First-principles data

[SG4] Cs2LiRhF6 (space group Fm-3m): calculated direct gap E_g,dir = 1.824 eV
[HSE06+D3(BJ)] C7H10O5 (space group P21), under an applied pressure of 3 GPa: calculated direct gap E_g,dir = 6.269 eV